Crystal; Space group; Case; Theory; Remark; Interstitial Br–vacancy binding energy without zero-point correction (positive = attractive) [eV]; Vacancy trap binding energy for the bromine interstitial (attraction positive, r2SCAN ZPVE included) [eV]
orthorhombic titanium monosilicide (TiSi); Pnma; V_Si–Br complex, Br next to 5 Ti and 2 Si; r2SCAN+rVV10 on rescaled r2SCAN geometries; "not checked against measurements; the lowest interstitial has a host atom off its site, which may take a high barrier to reach; in the undisturbed crystal it would dissolve less, bind to vacancies more strongly and perhaps move faster; the small cell strains the interstitial, raising its energy"; 6.55; 6.55
Ti5Si3; P63/mcm; Br trapped at a vacancy of Ti, the lowest of the inequivalent Ti sites, Br next to 5 Ti and 3 Si; r2SCAN+rVV10 on rescaled r2SCAN geometries; "not checked against measurements; includes the vacancy's move to another kind of site"; 0.34; 0.35
CoAl; Pm-3m; Br trapped at a vacancy of Co, Br next to 8 Al and 6 Co; r2SCAN+rVV10 on rescaled r2SCAN geometries; "not checked against measurements; run without spin, though r2SCAN would give the crystal moments; the small cell strains the interstitial, raising its energy"; 5.51; 5.53